Simulation summary

When a parallel bilayer of MoSe2 in AbA AbA stacking (under a vertical pressure of 0.5 GPa, sites lettered from the bottom, anions in capitals) is calculated with HSE06-D3(BJ) on r²SCAN+rVV10 geometries (remark: not checked against measurements; sensitive to the layer spacing, which this method didn't relax), the energy (enthalpy) relative to AbA BcB stacking is 153.23 meV per unit cell.

We ran rev-vdW-DF2 on a 0°-aligned WS2 homobilayer with a lateral offset midway between those of AbA BcB and AbA CaC stacking (under 8 GPa of vertical compressive stress, atomic planes lettered upward, capitals mark anions) (remark: not checked against measurements; sensitive to the choice of valence shells) and found that its energy (enthalpy) relative to AbA BcB stacking is 59.29 meV per unit cell and its interlayer spacing between the facing atomic planes is 2.654 Å.

We ran HSE06-D3(BJ) on r²SCAN+rVV10 geometries on a parallel bilayer of H-MoTe2 in AbA AbA stacking (under 2 GPa of vertical compressive stress, atomic planes lettered upward, capitals mark anions) (remark: not checked against measurements; sensitive to the layer spacing, which this method didn't relax) and found that its energy (enthalpy) relative to AbA BcB stacking is 287.11 meV per unit cell.

We ran LDA on a 0°-aligned WSe2 homobilayer with a lateral offset midway between those of AbA BcB and AbA CaC stacking (under 4 GPa of vertical compressive stress, atomic planes lettered upward, capitals mark anions) (remark: not checked against measurements) and found that its energy (enthalpy) relative to AbA BcB stacking is 47.13 meV per unit cell and its interlayer spacing between the facing atomic planes is 2.876 Å.

When a parallel bilayer of MoS2 midway between AbA BcB and AbA CaC stacking (under a vertical pressure of 4 GPa, sites lettered from the bottom, anions in capitals) is calculated with HSE06-D3(BJ) on r²SCAN+rVV10 geometries (remark: not checked against measurements; sensitive to the layer spacing, which this method didn't relax), the energy (enthalpy) relative to AbA BcB stacking is 48.77 meV per unit cell.